DFT results

At the rev-vdW-DF2 + harmonic transition-state theory level, inward diffusion of O at the Pt(111) surface (the most weakly bound atom of an adsorbed layer of 10.6 O atoms/nm² (5 per cell), with the others left on the surface, from its most stable site on the surface to that up to 2.15 Å deep) (remark: not checked against measurements; the layer reconstructs the surface, and other reconstructions may be lower) shows a log10 of the rate constant in s⁻¹ (200 °C) of -5.8, a log10 of the rate constant in s⁻¹ (300 °C) of -2.5 and a log10 of the rate constant in s⁻¹ (400 °C) of -0.2. According to BEEF-vdW + harmonic transition-state theory on rescaled rev-vdW-DF2 geometries and vibrations, inward diffusion of H at the ferromagnetic Co(0001) surface (the most weakly bound atom of an adsorbed layer of 14.7 H atoms/nm² (7 per cell), with the others left on the surface, from its most stable site up to 2.15 Å deep to that 2.15 to 4.3 Å deep, no tunneling) (remark: not checked against measurements) has a log10 of the rate constant in s⁻¹ (200 °C) of 6.7, a log10 of the rate constant in s⁻¹ (300 °C) of 7.8 and a log10 of the rate constant in s⁻¹ (400 °C) of 8.6. At the rev-vdW-DF2 + harmonic transition-state theory level, outward H diffusion at Al-terminated θ-CuAl2(001) (H_sub → H_ads without quantum tunneling, 1.4 atoms nm⁻², minimum-energy sites, subsurface site taken within the first 2.15 Å) (remark: not checked against measurements) shows a log10 of the rate constant in s⁻¹ (200 °C) of 9.5, a log10 of the rate constant in s⁻¹ (300 °C) of 10.2 and a log10 of the rate constant in s⁻¹ (400 °C) of 10.7. At the transition-state theory on r2SCAN+rVV10 level, the reaction Sr-O + H2 → Sr-H + H-O of one molecule with one Sr-O bond in SrTiO3 in non-crystalline form (site: one bond selected for low TS energy, length: 2.54 Å, attacked Sr neighbours: 7 O, leaving O neighbours: 1 Ti + 3 Sr, angles to the bond at O: 100°, 104°, 146°) (remark: not checked against measurements; a learned potential made the glass; other bonds change too; may be several orders of magnitude too high; the search is unsure in glasses with a metal; reducing the cations instead may be far more favourable; includes the molecule's move from another atom, where it may react more easily; the attacked bond doesn't fully break; no tunnelling or back reaction) shows a log10 of the rate constant in s⁻¹ (once the molecule is beside the bond, 25 °C) of 9.7. At the transition-state theory on r2SCAN+rVV10 level, the reaction Ge-Se + HCl → Ge-Cl + H-Se of one molecule with one Ge-Se bond in amorphous GeSe (at one 2.4 Å bond picked as typical, with the attacked Ge bonded to 2 Se and 2 Ge, and the leaving Se to 2 Ge at an angle of 96° to the bond) (remark: not checked against measurements; a learned potential made the glass; other bonds change too; may be several orders of magnitude too high; the highest of 2 saddles; rough, as the saddle's unstable mode wasn't resolved; the attacked bond doesn't fully break; no tunnelling or back reaction) shows a log10 of the rate constant in s⁻¹ (once the molecule is beside the bond, 25 °C) of -7.1 and a log10 of the rate per bond in s⁻¹ (in equilibrium with the gas at 1 bar, 25 °C) of -15.5. According to RPBE + harmonic transition-state theory on rescaled rev-vdW-DF2 geometries and vibrations, inward diffusion of N at the Si-terminated NbSi2(10-12) surface (the most weakly bound atom of an adsorbed layer of 9.8 N atoms/nm² (10 per cell), with the others left on the surface, from its most stable site up to 2.15 Å deep to that 2.15 to 4.3 Å deep) (remark: not checked against measurements; the layer reconstructs the surface, and other reconstructions may be lower) has a log10 of the rate constant in s⁻¹ (200 °C) of -6.4, a log10 of the rate constant in s⁻¹ (300 °C) of -3.0 and a log10 of the rate constant in s⁻¹ (400 °C) of -0.6. At the BEEF-vdW + harmonic transition-state theory on rescaled rev-vdW-DF2 geometries and vibrations level, N in-diffusion at Si-terminated tetragonal WSi2(112) (8 N adatoms per cell (9.7 per nm²), the least tightly bound one going from its lowest-energy adsorbed state to its lowest-energy absorbed state up to 2.15 Å deep, the rest staying on the surface) (remark: not checked against measurements; the layer reconstructs the surface, and other reconstructions may be lower; metastable, as a structure with one of the layer's atoms under the surface lies lower; the highest saddle may be that of a move along the surface) shows a log10 of the rate constant in s⁻¹ (200 °C) of -1.1, a log10 of the rate constant in s⁻¹ (300 °C) of 1.4 and a log10 of the rate constant in s⁻¹ (400 °C) of 3.2. At the transition-state theory on r2SCAN+rVV10 level, the reaction Al-O + H2O → Al-OH + H-O of one molecule with one Al-O bond in LaAlO3 in non-crystalline form (for cleavage of one typical 1.75 Å bond between the Al under attack (bound to 4 O) and the departing O (bound to 2 Al and 2 La, at 85°, 121° and 126° to that bond)) (remark: not checked against measurements; a learned potential made the glass; other bonds change too; may be several orders of magnitude too high; the search is unsure in glasses with a metal; includes the molecule's move from another atom, where it may react more easily; no tunnelling or back reaction) shows a log10 of the rate constant in s⁻¹ (once the molecule is beside the bond, 25 °C) of 2.1.